Simulation summary

α-Al2O3 (R-3c), interstitial H, charge -1, no free-carrier scattering, 1e20 defects/cm³, averaged over directions by PBEsol (partly with r2SCAN force constants) + T-matrix and Boltzmann transport (remark: the same calculation in r2SCAN missed its lab check on dopants that give free carriers; the defect's scattering is probably a little low) → κ_L (300 K, massless defect, IFC perturbation only) 31.9 W m-1 K-1
beta-silicon nitride (P6₃/m, hexagonal), erbium dopant on a silicon site, net charge -1 per defect, number density 1 x 10^20/cm^3, scattering by free charge carriers excluded by PBEsol (partly with r2SCAN force constants) + T-matrix and Boltzmann transport (remark: the same calculation in r2SCAN missed its lab check on dopants that give free carriers; the defect's scattering is probably a little low; this method makes the pure crystal's conductivity far too high) → 300 K lattice thermal conductivity k_⊥c 32.0 W m-1 K-1, lattice thermal conductivity along the c axis at 300 K 61.4 W m-1 K-1
zinc-blende Ge₀.₅Si₀.₅, aluminum in an interstitial position, ordered structure, +1 charge state, defect concentration 1×10²⁰ cm⁻³, electron-phonon scattering neglected by r2SCAN + T-matrix and Boltzmann transport (remark: this method missed its lab check on dopants that give free carriers; the real, disordered material conducts heat much less well) → phonon thermal conductivity k_ph at 300 K for a Casimir length of 20 nm 8.12 W m-1 K-1, phonon thermal conductivity k_ph at 300 K for a Casimir length of 100 nm 17.7 W m-1 K-1, phonon thermal conductivity k_ph at 300 K for a Casimir length of 1000 nm 37.1 W m-1 K-1
cubic magnesium oxide (Fm3̄m, cubic), boron dopant on a magnesium site, uncharged, unpaired electrons: 1, B shifted off its ideal site, 1E20 defects per cm³ by HSE06 (partly with r2SCAN force constants) + T-matrix and Boltzmann transport (remark: the same calculation in r2SCAN missed its lab check; leaves out scattering by the defect's spin or reorientation) → phonon thermal conductivity k_ph at 300 K for a Casimir length of 20 nm 15.6 W m-1 K-1, phonon thermal conductivity k_ph at 300 K for a Casimir length of 100 nm 23.9 W m-1 K-1, phonon thermal conductivity k_ph at 300 K for a Casimir length of 1000 nm 32.3 W m-1 K-1
4H-silicon carbide (P6₃mc, hexagonal), hafnium dopant on a carbon site, 4H polytype, C(h) site, neutral, Hf relaxed off-site into an interstitial-vacancy-like configuration, defect concentration 1×10²⁰ cm⁻³, directionally averaged by PBEsol (partly with r2SCAN force constants) + T-matrix and Boltzmann transport (remark: the same calculation in r2SCAN missed its lab check; from a small supercell, whose images affect the defect strongly; rough, as it relaxed to another structure than r2SCAN's; that move may be an artifact of one k-point; rough, as its distortion may be an artifact of one k-point) → phonon thermal conductivity k_ph at 300 K for a Casimir length of 20 nm 20.1 W m-1 K-1, phonon thermal conductivity k_ph at 300 K for a Casimir length of 100 nm 34.7 W m-1 K-1, phonon thermal conductivity k_ph at 300 K for a Casimir length of 1000 nm 45.6 W m-1 K-1
β-gallium oxide, phosphorus dopant on an oxygen site, 3-fold O site (bonded to 2 tetrahedral Ga), q = -1, off-site P, without phonon–carrier scattering, defect density 1e20 cm⁻³, lattice constants a > c > b by PBEsol (partly with r2SCAN force constants) + T-matrix and Boltzmann transport (remark: the same calculation in r2SCAN missed its lab check on dopants that give free carriers; the defect's scattering is probably a little low) → a-axis phonon thermal conductivity at 300 K 10.3 W m-1 K-1, lattice thermal conductivity along the b axis at 300 K 16.0 W m-1 K-1, κ_lat normal to the ab plane at 300 K 13.3 W m-1 K-1
zinc-blende gallium arsenide (F4̄3m, cubic), tellurium dopant on an arsenic site, net charge +1 per defect, number density 1 x 10^20/cm^3, scattering by free charge carriers excluded by r2SCAN + T-matrix and Boltzmann transport (remark: this method missed its lab check on dopants that give free carriers; the defect's scattering is probably a little low) → phonon thermal conductivity k_ph at 300 K for a Casimir length of 20 nm 6.23 W m-1 K-1, phonon thermal conductivity k_ph at 300 K for a Casimir length of 100 nm 13.1 W m-1 K-1, phonon thermal conductivity k_ph at 300 K for a Casimir length of 1000 nm 23.3 W m-1 K-1
diamond-cubic germanium, phosphorus in an interstitial position, charge state +1, free-carrier scattering neglected by HSE06 (partly with r2SCAN force constants) + T-matrix and Boltzmann transport (remark: the same calculation in r2SCAN missed its lab check on dopants that give free carriers; from a small supercell, whose images affect the defect strongly) → phonon thermal conductivity at 300 K and a defect density of 1 × 10¹⁷ cm⁻³ 66.0 W m-1 K-1, lattice thermal conductivity κ_L (300 K, 1e18 defects/cm³) 62.4 W m-1 K-1, 300 K lattice thermal conductivity at a defect density of 1E19 cm-3 47.8 W m-1 K-1, κ_L at 300 K with 1 × 10²⁰ defects/cm³ 23.2 W m-1 K-1
wurtzite aluminum nitride, magnesium dopant on an aluminum site, defect charge -1, conc. 1E20 cm-3, w/o free-carrier scattering, directional avg. by HSE06 (partly with r2SCAN force constants) + T-matrix and Boltzmann transport (remark: the same calculation in r2SCAN missed its lab check on dopants that give free carriers) → lattice thermal conductivity at 300 K with defect scattering from the mass difference only 338 W m-1 K-1
cubic diamond (carbon), substitutional palladium, q = +1, 1 unpaired spin, defect density 1e20 cm⁻³, without phonon-carrier scattering by HSE06 (partly with r2SCAN force constants) + T-matrix and Boltzmann transport (remark: the same calculation in r2SCAN missed its lab check on dopants that give free carriers; leaves out scattering by the defect's spin or reorientation; rough, as its spin state depends on the k-points) → phonon thermal conductivity k_ph at 300 K for a Casimir length of 20 nm 62.5 W m-1 K-1, phonon thermal conductivity k_ph at 300 K for a Casimir length of 100 nm 163 W m-1 K-1, phonon thermal conductivity k_ph at 300 K for a Casimir length of 1000 nm 286 W m-1 K-1
w-indium nitride, averaged over crystallographic directions by HSE06 (partly with r2SCAN force constants) + Boltzmann transport (3- and 4-phonon scattering) (remark: only informally compared with measurements) → lattice thermal conductivity at 300 K without isotope scattering 134 W m-1 K-1
cubic boron arsenide, silicon in an interstitial position, net charge +2 per defect, number density 1 x 10^20/cm^3, scattering by free charge carriers excluded by r2SCAN + T-matrix and Boltzmann transport (remark: this method missed its lab check on dopants that give free carriers) → κ_L (300 K, massless defect, IFC perturbation only) 141 W m-1 K-1
wurtzite gallium nitride (P6₃mc, hexagonal), bismuth dopant on a gallium site, defect charge q = 0, n_def = 1 × 10^20 cm^-3, orientation-averaged by r2SCAN + T-matrix and Boltzmann transport (remark: this method missed its lab check) → lattice thermal conductivity at 300 K with defect scattering from the mass difference only 105 W m-1 K-1, lattice thermal conductivity at 300 K with defect scattering from force-constant changes only 105 W m-1 K-1
zinc-blende boron phosphide, nitrogen in an interstitial position, net charge +1 per defect, number density 1 x 10^20/cm^3, scattering by free charge carriers excluded by r2SCAN + T-matrix and Boltzmann transport (remark: this method missed its lab check on dopants that give free carriers) → κ_L (300 K, massless defect, IFC perturbation only) 206 W m-1 K-1
zinc-blende aluminum arsenide, copper dopant on an aluminum site, charge state -2, free-carrier scattering neglected by PBEsol (partly with r2SCAN force constants) + T-matrix and Boltzmann transport (remark: the same calculation in r2SCAN missed its lab check on dopants that give free carriers; the defect's scattering is probably a little low) → phonon thermal conductivity at 300 K and a defect density of 1 × 10¹⁷ cm⁻³ 70.4 W m-1 K-1, lattice thermal conductivity κ_L (300 K, 1e18 defects/cm³) 69.3 W m-1 K-1, 300 K lattice thermal conductivity at a defect density of 1E19 cm-3 61.2 W m-1 K-1, κ_L at 300 K with 1 × 10²⁰ defects/cm³ 36.8 W m-1 K-1, lattice part of the thermal conductivity at 300 K with 1 × 10²¹ defects per cm³ 15.6 W m-1 K-1
zinc-blende indium phosphide (F4̄3m, cubic), gold dopant on an indium site, neutral defect with 2 unpaired electrons, concentration 1 × 10²⁰ cm⁻³ by HSE06 (partly with r2SCAN force constants) + T-matrix and Boltzmann transport (remark: the same calculation in r2SCAN missed its lab check; leaves out scattering by the defect's spin or reorientation; from a small supercell, whose images affect the defect strongly) → phonon thermal conductivity k_ph at 300 K for a Casimir length of 20 nm 3.29 W m-1 K-1, phonon thermal conductivity k_ph at 300 K for a Casimir length of 100 nm 5.93 W m-1 K-1, phonon thermal conductivity k_ph at 300 K for a Casimir length of 1000 nm 8.37 W m-1 K-1
wurtzite zinc oxide (P6₃mc, hexagonal), fluorine in an interstitial position, net charge -1 per defect, number density 1 x 10^20/cm^3, scattering by free charge carriers excluded by PBEsol (partly with r2SCAN force constants) + T-matrix and Boltzmann transport (remark: the same calculation in r2SCAN missed its lab check on dopants that give free carriers; the defect's scattering is probably a little low) → 300 K lattice thermal conductivity k_⊥c 35.0 W m-1 K-1, lattice thermal conductivity along the c axis at 300 K 38.5 W m-1 K-1
rhombohedral indium gallium zinc oxide (R3m, rhombohedral), iron dopant on an indium site, modeled as ordered, 1 x 10^20 defects per cm^3 of charge +2 and 3 unpaired spins, ignoring phonon scattering by free carriers, mean over all directions by r2SCAN + T-matrix and Boltzmann transport (remark: this method missed its lab check on dopants that give free carriers; leaves out scattering by the defect's spin or reorientation; the change in the bonds probably reaches beyond the atoms calculated; the real, disordered material conducts heat much less well) → lattice thermal conductivity at 300 K with defect scattering from the mass difference only 23.8 W m-1 K-1
rutile GeO2 (P42/mnm), Ga on Ge's site, charge -1, no free-carrier scattering, 1e20 defects/cm³ by r2SCAN + T-matrix and Boltzmann transport (remark: this method missed its lab check on dopants that give free carriers; the defect's scattering is probably a little low) → 300 K lattice thermal conductivity k_⊥c 43.1 W m-1 K-1, lattice thermal conductivity along the c axis at 300 K 68.5 W m-1 K-1
rutile tin dioxide, carbon dopant on a tin site, neutral, off-site C, vacancy–interstitial-like, defect concentration 1×10²⁰ cm⁻³, directionally averaged by HSE06 (partly with r2SCAN force constants) + T-matrix and Boltzmann transport (remark: the same calculation in r2SCAN missed its lab check) → lattice thermal conductivity at 300 K with defect scattering from the mass difference only 40.6 W m-1 K-1, lattice thermal conductivity at 300 K with defect scattering from force-constant changes only 23.2 W m-1 K-1
gallium antimonide-I by r2SCAN + Boltzmann transport (3- and 4-phonon scattering) (remark: only informally compared with measurements) → lattice thermal conductivity at 300 K without isotope scattering 37.2 W m-1 K-1